Simulation summary

Calculations on Ba2Au4ZnGe3 [P-4m2] with HSE06 yield a formation energy per atom of -0.51 eV/atom.
Calculations on Sc3NiGa3Ge2 [P-62m] with PBEsol yield a formation energy per atom of -0.75 eV/atom.
With r²SCAN+rVV10, we obtain for Ti4CoIr3As4 [P-43m] (remark: doubtful: it includes the strain energy of another functional's geometry) a formation energy per atom of -0.93 eV/atom.
With vdW-DF-cx, we obtain for Sc2TiZn3 [P4/mmm] (remark: doubtful: it includes the strain energy of another functional's geometry) a formation energy per atom of -0.31 eV/atom.
With HSE06, we obtain for InAgSe$_{2}$O$_{8}$ [C2/m, no. 12] a formation energy per atom of -0.83 eV/atom.
Calculations on Al$_{2}$GaInHf$_{8}$N$_{4}$ [Imm2, no. 44] with PET-MAD-S 1.6 (machine-learned potential) yield a formation energy per atom of -1.17 eV/atom.
With PBEsol, we obtain for PdPt$_{4}$Fe$_{5}$ [P4/mmm, no. 123] a formation energy per atom of -0.16 eV/atom.
With PBEsol, we obtain for GaIr$_{2}$Nb$_{2}$Sb [I$\bar{4}$2d, no. 122] a formation energy per atom of -0.53 eV/atom.